| Compound | Space group | Case | Functional | Remark | Result |
|---|---|---|---|---|---|
| monoclinic ZrO2 | P21/c | Ga on Zr's site next to Sc on Zr's site, charge -1, spin 1/2, about C1 symmetry, nucleus: Sc with 7 O at 2.06 to 2.29 Å, part of the defect, 2.29 Å from the atom with the most spin | HSE06 | this charge is never the stable one | net spin on the atom (in its Voronoi cell) -0.008 electrons; net s spin on the atom (in its PAW sphere) -0.001 electrons; net p spin on the atom (in its PAW sphere) -0.002 electrons; net d spin on the atom (in its PAW sphere) -0.007 electrons |
| corundum (Al2O3) | - | defect pair of a Zn-for-Al substitution and a Zn-for-Al substitution, charge 0, spin 1, about Ci symmetry, nucleus: Zn with 6 O at 1.91 to 2.16 Å, part of the defect, 1.98 Å from the atom with the most spin, mean of 2 alike | r2SCAN on HSE06 geometries | HSE06, which gave the structure, may spread the hole too far | net spin on the atom (in its Voronoi cell) 0.111 electrons |
| amorphous oxide with a metal composition of In:Ga:Zn = 1:1:2 | - | Ga atom (with a share of the trapped electrons; neighbours O at 1.84, 1.89 and 1.93 Å; nearest metal Ga at 2.44 Å; 1.74 Å from the defect) at an O vacancy holding one H (charge -1; as H on metal; the missing O was bonded to 2 Ga and 1 Zn; nearest metals Ga at 1.5 Å, Ga at 1.7 Å, Zn at 2.1 Å, Zn at 3.2 Å and Zn at 3.4 Å) | r²SCAN | not checked against measurements; a learned potential made the glass; metals trap two of the electrons, and in HSE06 such forms are almost never as stable as charge +1; without the cell's charged background, about 0.2 eV higher per unit of positive charge; with the core hole its sign may differ | initial-state Ga 1s binding-energy shift (relative to its element's mean in the defect-free film) -0.25 eV; initial-state Ga 1s binding-energy shift (relative to the same atom without the defect) 0.02 eV |
| SiO2/4H-SiC(1-100) interface | - | C atom (bonded to 1 C at 1.46 Å and 3 Si at 1.89 to 1.91 Å; bonded to the added C; 0.3 Å into the 4H-SiC from the interface) at interstitial C (charge -1; spin moment 1 μB; 1.1 Å into the amorphous SiO2 from the interface) in a stack | HSE06 ΔSCF | atoms' shifts narrowly missed their lab check; one small model of the interface; the mean of any spin-split line; includes a wider rearrangement of the stack; atoms move off their sites | core-level C 1s binding-energy shift (relative to the mean line inside the 4H-SiC without the defect) 0.40 eV |
| gas-phase reaction Zn(C2H5)2 + H2O2 → Zn(C2H5)(OOH) + C2H6 | - | - | ωB97X-D3(BJ) | - | reaction entropy at 298 K and 1 bar -2.3 J/(mol K); zero-point contribution to the reaction enthalpy 1.4 kJ/mol |
| zinc-blende GaAs | #216 | defect pair of a Se-for-As substitution and a vacant As site, spin state with total moment 0 μB for defect charge 0 and 1 μB for defect charge -1 | HISS | one charge is never the lowest (negative U); the same atoms are lower as another defect; it has rearranged away from the named sites; one vibration describes it poorly; such values missed their lab check | Huang Rhys factor (charge 0, from the geometry of charge -1) 49; effective phonon energy (charge 0, along the 0/-1 configuration coordinate) 12 meV; Huang Rhys factor (charge -1, from the geometry of charge 0) 91; effective phonon energy (charge -1, along the 0/-1 configuration coordinate) 10 meV; emission width at 0 K (hole capture at charge -1) 0.07 eV |
| amorphous Ga-Zn mixed oxide with a molar Ga-to-Zn ratio of 2:1 | - | O atom (of a hydroxyl; neighbours Ga at 1.89 Å (which has 4 O), Ga at 1.89 Å (4 O); H at 1.048 Å; 1.05 Å from the defect) at interstitial H (charge +1; as a hydroxyl; nearest metals Ga at 2.2 Å, Ga at 2.3 Å, Ga at 2.6 Å, Ga at 2.8 Å and Ga at 3.4 Å) | r2SCAN with a full core hole | such values missed their lab check; a learned potential made the glass | shift of the onset of the O K-edge absorption (relative to the same atom without the defect) 1.25 eV; shift of the centroid of the O K-edge absorption (relative to the same atom without the defect) 0.98 eV |
| Ag | #225 | Ir_Ag at the 1/2⟨110⟩ edge dislocation, b = 1/2⟨110⟩, line direction ⟨112⟩, slip plane (111), defect spacing of 9.9 Å along the line | PBEsol | - | distance from Ir to its nearest atom (in the bulk) 2.83 Å; Löwdin charge of Ir (in the bulk) -0.42 e |
| CaMgSi2O6 in non-crystalline form | - | reaction Mg-O + NH3 → Mg-NH2 + H-O of one molecule with one Mg-O bond, at one 2.1 Å bond picked for a low transition state, with the attacked Mg bonded to 5 O, and the leaving O to 1 Si, 2 Mg and 1 Ca at angles of 94°, 96° and 163° to the bond | rev-vdW-DF2 on r2SCAN+rVV10 geometries | not checked against measurements; a learned potential made the glass; other bonds change too; the search is unsure in glasses with a metal | energy of the molecule beside the bond before it reacts (relative to the free gas and the empty glass) -0.24 eV |
| H2O2* → 2 OH* step on the Ir(111) surface at an EtCp precoverage of 1.9 per nm² | - | surface cell area 1.61 nm² | RPBE//rev-vdW-DF2 | not checked against measurements | reaction energy (each species adsorbed separately) -2.13 eV |
| the reaction Ta(CH3O)2(NH2)* → Ta(CH3O)(NH2)* + CH3O* on N-terminated ε-TaN(10-11) | - | - | harmonic transition-state theory on RPBE//rev-vdW-DF2 | - | log10 of the forward rate constant in s⁻¹ (200 °C) 9.6; log10 of the forward rate constant in s⁻¹ (300 °C) 10.3; log10 of the forward rate constant in s⁻¹ (400 °C) 10.8; log10 of the backward rate constant in s⁻¹ (300 °C, per site at unit coverages) 5.8 |
| amorphous oxide with a metal composition of In:Ga:Zn = 2:1:3 | - | O atom (bonded to 1 In, 1 Ga and 1 Zn; 2.88 Å from the defect) at interstitial H (charge -1; as H on metal; nearest metals Ga at 1.6 Å, In at 1.9 Å, Zn at 2.7 Å, Zn at 3.0 Å and Ga at 3.2 Å) | HSE06 on r2SCAN geometries | such values missed their lab check; a learned potential made the glass; usually not the lowest form at this charge | quadrupole coupling C_Q of ¹⁷O -4.32 MHz |
| F interstitial at the (112)[1-10] symmetric tilt GB of θ-CuAl2 | - | 1.21 at/nm² of solute | RPBE | not checked against measurements; may include another fault beside the boundary; a lower structure may exist | segregation energy from the same sort of site in bulk CuAl2 (negative if bound) (most stable site) -0.28 eV |
| clean (10-10) surface of β-Si3N4 | - | Ga atom (in a molecule with no bond to the surface; bonded to 2 C) of intact adsorbed GaMe3, 0.76 nm⁻² coverage | r2SCAN on r2SCAN+rVV10 geometries | partly dissociated, with a bond stretched by over 18%; at best metastable, as a reacted form is lower; less sure, as electrons probably drifted into a level that the hole pulls down; a charge-transfer final state, so the main line may lie higher | Bader charge of Ga (with the core hole, counting its charge) 1.26 e; adsorbate's gain of Bader electrons with the core hole (which overstates the charge transfer) 0.50 |
| Hf-site In near the a-HfO2/a-InGaZnO4 interface | - | distance to interface 1 = 0.4 Å, in a-HfO2, O coordination number 6 | HSE06 | one site in one model | net spin moment (charge state 0) 1 μB; length of the In atom's shortest bond, to O (charge state 0) 1.996 Å; intrinsic atomic orbital (IAO) charge of the In atom (charge state 0) 1.16 e; largest Hirshfeld spin of one atom, on O (charge state 0) 0.47 μB |
| BN | #216 | lattice N atom given an initial recoil energy, 4-fold coordinated by B, 184 atoms in the cell, 0 K, knock-on direction ≈3° from [-1-1-1] and 3° from an outward bond vector, B atom 1.6 Å ahead and 0.1 Å off that line, one run with recoil energy 97.2 eV | r2SCAN molecular dynamics | - | distance of the struck atom from its site (at 2.48 fs) 0.85 Å; distance of the struck atom from its site (at 3.53 fs) 1.04 Å; distance of the struck atom from its site (at 5.2 fs) 1.11 Å; distance of the struck atom from its site (at 7.71 fs) 1.14 Å; distance of the struck atom from its site (at 11.39 fs) 1.14 Å; distance of the struck atom from its site (at 17.09 fs) 1.09 Å |